DFT (PBEsol) gives intermetallic Rh<sub>6</sub>CoNi (Pmma, #51) ((2+2) SL) an average distance between Ni and its 12 nearest neighbours of 2.635 Å.
r2SCAN meta-GGA predicts that intermetallic Mo<sub>4</sub>Rh<sub>2</sub>CoNi (P2<sub>1</sub>/m, #11) ((2+2) SL) has an average distance between Ni and its 12 nearest neighbours of 2.686 Å and an average distance between Co and its 12 nearest neighbours of 2.675 Å.
DFT (PBEsol) predicts that intermetallic FeNiPd<sub>3</sub>Au (Pmmm, #47) ((1+1) SL) has an average distance between Ni and its 12 nearest neighbours of 2.679 Å.
DFT (PBEsol) predicts that intermetallic Ir<sub>3</sub>PtCoNi (Pc, #7) ((2+2) SL) has an average distance between Ni and its 12 nearest neighbours of 2.596 Å and an average distance between Co and its 12 nearest neighbours of 2.591 Å.